Computed values

When one Y atom on free-standing monolayer 1H-MoTe2 with one Mo vacancy (where it lands, in a periodic sheet of 62 atoms) is calculated with HSE06+rVV10 on r2SCAN+rVV10 geometries, the E_HOMO − E_vac (atom side) is -4.45 eV and the LUMO energy referenced to vacuum at the atom-bearing face is -3.63 eV.
We ran HSE06+rVV10 on r2SCAN+rVV10 geometries on one Sr atom on free-standing monolayer 1H-MoS2 with a 21.8° tilt boundary of pentagons and heptagons, with S-S bonds (where it lands, in a periodic sheet of 120 atoms) (remark: the cell has a second, opposite boundary; the spin state depends on the k-mesh) and found that its E_HOMO − E_vac (atom side) is -5.07 eV and its LUMO energy referenced to vacuum at the atom-bearing face is -4.69 eV.
When one manganese atom on an unsupported 1H-MoSe2 monolayer with two neighbouring columns of selenium removed (initial adsorption site, periodic layer of 77 atoms per supercell) is calculated with HSE06+rVV10 on r2SCAN+rVV10 geometries, the E_HOMO − E_vac (atom side) is -5.49 eV and the LUMO energy referenced to vacuum at the atom-bearing face is -4.71 eV.
We ran HSE06+rVV10 on r2SCAN+rVV10 geometries on Nb single atom on defective free-standing 1H-MoSe2 monolayer with a four-atom vacancy (1 Mo + 3 neighbouring Se) cut from the upper side (landing site when arriving from above, periodic 77-atom sheet) and found that its E_HOMO − E_vac (atom side) is -5.62 eV and its LUMO energy referenced to vacuum at the atom-bearing face is -4.83 eV.
When lone cadmium atom on a free-standing one-layer 1H-WSe2 membrane with a top-side Se vacancy dimer (landing site when arriving from above, periodic 79-atom sheet) is calculated with r2SCAN+rVV10, the E_HOMO − E_vac (atom side) is -4.69 eV and the LUMO energy referenced to vacuum at the atom-bearing face is -4.14 eV.
When one lead atom on an unsupported 1T-SnS2 monolayer with two sulfur vacancies, one on each side, at the closest possible distance (initial adsorption site, periodic layer of 46 atoms per supercell) is calculated with r2SCAN+rVV10, the E_HOMO − E_vac (atom side) is -5.65 eV and the LUMO energy referenced to vacuum at the atom-bearing face is -4.65 eV.
We ran HSE06+rVV10 on r2SCAN+rVV10 geometries on one Pb atom on free-standing monolayer 1T-PtSe2 with two Se vacancies, one in each face and as close as they can be (where it lands, in a periodic sheet of 46 atoms) and found that its E_HOMO − E_vac (atom side) is -5.51 eV and its LUMO energy referenced to vacuum at the atom-bearing face is -4.74 eV.
When one Cd atom on free-standing monolayer 1H-WS2 with a vacancy of one W and three of its S neighbours (cut from the upper face) (where it lands from above, in a periodic sheet of 77 atoms) is calculated with HSE06+rVV10 on r2SCAN+rVV10 geometries, the E_HOMO − E_vac (atom side) is -5.78 eV and the LUMO energy referenced to vacuum at the atom-bearing face is -4.77 eV.